| crystal | symmetry | functional | ⟨d<sub>NN</sub>⟩ (Pb site, 6-fold coordination) [angstrom] |
|---|---|---|---|
| CoPb | C2/m | r2SCAN meta-GGA | 2.678 |
| Pb<sub>2</sub>Y<sub>5</sub>O<sub>12</sub> | C2/m, no. 12 | r2SCAN meta-GGA | 2.143 |